Task: estimate the DFT (r2SCAN) result for aluminium arsenide (AlAs) (F-43m) (stretched along [210], otherwise unconstrained).
Answer: lowest phonon frequency (over a small supercell's wavevectors without the translations, negative if imaginary, at 22.5% tensile strain) 2.49 THz

Q: What does DFT (r2SCAN) give for tantalum trialuminide (TaAl3) (I4/mmm) (D022 lattice held at a constant hydrostatic pressure of 8 GPa and strained in tension along [001], other stresses relaxed, stress and strain counted from the state at pressure)?
A: The lowest phonon frequency (over a small supercell's wavevectors without the translations, negative if imaginary, at 15% tensile strain) is 1.43 THz.

Q: What does DFT (r2SCAN) give for platinum dialuminide (PtAl2) (Fm-3m) (fluorite structure, under hydrostatic tensile loading) (remark: past the first instability in r2SCAN)?
A: The lowest phonon frequency (over a small supercell's wavevectors without the translations, negative if imaginary, at 12% mean linear strain) is -1.59 THz.